First-principles data

[PBE] hcp Ni(0001) surface, film 6.1 angstroms in thickness: density of states within about 0.2 eV of the Fermi level = 2.101 states/eV per atom, spin polarisation near the Fermi level = -84.05 %, largest spin moment on one atom = 0.746 μB
[PBEsol] CoNiCu, thin film exposing the (100) face, ~12 Å slab cut parallel to {0001} of the hexagonal parent structure, with Ir occupying the outermost Co sites: density of states within about 0.2 eV of the Fermi level = 1.029 states/eV per atom, spin polarisation near the Fermi level = -44.55 %, largest spin moment on one atom = 1.659 μB
[r²SCAN] BaNiS2(100) surface in P4/nmm, no. 129, film 6.6 angstroms in thickness: density of states within about 0.2 eV of the Fermi level = 0.749 states/eV per atom
[vdW-DF-C09] BaNi2P2(100) surface in I4/mmm, no. 139, film 7.9 angstroms in thickness: density of states within about 0.2 eV of the Fermi level = 0.851 states/eV per atom
[RPBE] ε-Cu3Sn in Pmmn: density of states within about 0.2 eV of the Fermi level = 0.264 states/eV per atom
[PBEsol] In4O3Te3 in Cm, no. 8: density of states within about 0.2 eV of the Fermi level = 0.030 states/eV per atom
[r²SCAN] Co2NiSi6 in P-3m1, (11-20) surface, 5.6 Å film: density of states within about 0.2 eV of the Fermi level = 0.481 states/eV per atom
[LDA] 1T-TiSe2 in P-3m1: density of states within about 0.2 eV of the Fermi level = 0.328 states/eV per atom, mean Fermi velocity = 4.257 10⁵ m/s
[PBEsol] RuRh5 in C2/m, (100) surface, 11.3 Å film: density of states within about 0.2 eV of the Fermi level = 1.251 states/eV per atom
[LDA] YCBr in C2/m, sheet, 1 layer: density of states within about 0.2 eV of the Fermi level = 0.267 states/eV per atom
[BLYP] Pb, thin film exposing the (001) face, thickness ≈ 7 Å, Sb substituted for the outermost Pb: density of states within about 0.2 eV of the Fermi level = 0.704 states/eV per atom
[PBEsol] CoCu(10-10) surface in P63/mmc, no. 194, film 6.5 angstroms in thickness: density of states within about 0.2 eV of the Fermi level = 1.059 states/eV per atom, spin polarisation near the Fermi level = -70.18 %, largest spin moment on one atom = 1.659 μB
[r²SCAN] Cr2Tl(100) surface in I4/mmm, no. 139, film 4.5 angstroms in thickness (remark: doubtful): density of states within about 0.2 eV of the Fermi level = 0.676 states/eV per atom
[PBE] SrSi, thin film exposing the (100) face, thickness ≈ 9 Å, Zr substituted for the outermost Sr: density of states within about 0.2 eV of the Fermi level = 1.240 states/eV per atom
[r²SCAN] TiTaAl4(100) surface in P2/m, no. 10, film 6.0 angstroms in thickness: density of states within about 0.2 eV of the Fermi level = 0.496 states/eV per atom
[PBE] ordered Ta0.5Nb0.5As0.5P0.5(010) surface in Imm2, no. 44, film 6.8 angstroms in thickness: density of states within about 0.2 eV of the Fermi level = 0.506 states/eV per atom
[LDA] IrAgTe4(010) surface in P21/c, no. 14, film 13.2 angstroms in thickness: density of states within about 0.2 eV of the Fermi level = 0.340 states/eV per atom
[PBEsol] TiMo5(100) surface in P2/m, no. 10, film 5.5 angstroms in thickness: density of states within about 0.2 eV of the Fermi level = 1.185 states/eV per atom
[PBE] TiAl2, thin film exposing the (010) face, roughly 12 angstroms thick: density of states within about 0.2 eV of the Fermi level = 0.463 states/eV per atom
[LDA] TiMoN(100) surface in I-4m2, no. 119, film 4.2 angstroms in thickness: density of states within about 0.2 eV of the Fermi level = 0.731 states/eV per atom
[PBE] TaTiSi2, thin film exposing the (100) face, thickness: approx. 7 Å, indexing: ordered cell, substitution: V for outermost Ti: density of states within about 0.2 eV of the Fermi level = 0.812 states/eV per atom, spin polarisation near the Fermi level = 1.76 %
[PBE] TiMoN2 in P-3m1, no. 164: density of states within about 0.2 eV of the Fermi level = 0.264 states/eV per atom
[PBE] Ti3Te4(001) surface in C2/m, no. 12, film 12.4 angstroms in thickness: density of states within about 0.2 eV of the Fermi level = 0.699 states/eV per atom
[PBE] NiIrGe(001) surface in P4/nmm, no. 129, film 6.1 angstroms in thickness: density of states within about 0.2 eV of the Fermi level = 1.108 states/eV per atom
[PBEsol] InVSe4 in P2/m, no. 10, atomically thin sheet, 1 layer thick: density of states within about 0.2 eV of the Fermi level = 0.619 states/eV per atom, spin polarisation near the Fermi level = 25.77 %, largest spin moment on one atom = 0.516 μB
[r²SCAN] Hf3CN2(001) surface in Immm, no. 71, film 19.3 angstroms in thickness: density of states within about 0.2 eV of the Fermi level = 0.309 states/eV per atom
[r2SCAN+D3(BJ)] Hf2Pd(100) surface in I4/mmm, no. 139, film 4.9 angstroms in thickness: density of states within about 0.2 eV of the Fermi level = 0.802 states/eV per atom
[PBE] FeCo2Ni2(110) surface in I4/mmm, no. 139, film 3.5 angstroms in thickness: density of states within about 0.2 eV of the Fermi level = 1.544 states/eV per atom, spin polarisation near the Fermi level = -75.94 %, largest spin moment on one atom = 2.911 μB
[r²SCAN] Ti4CN3(010) surface in C2/m, no. 12, film 4.5 angstroms in thickness (remark: doubtful): density of states within about 0.2 eV of the Fermi level = 0.365 states/eV per atom
[PBEsol] Tl2PbSnTe4, thin film exposing the (100) face, thickness ≈ 7 Å, indexed as {0001} in the underlying hexagonal cell: density of states within about 0.2 eV of the Fermi level = 0.731 states/eV per atom
[LDA] TaWS4 in Pm, no. 6, atomically thin sheet, number of layers: 2: density of states within about 0.2 eV of the Fermi level = 0.431 states/eV per atom
[r²SCAN] HfNbCN(11-20) surface in R3m, no. 160, film 7.9 angstroms in thickness: density of states within about 0.2 eV of the Fermi level = 0.368 states/eV per atom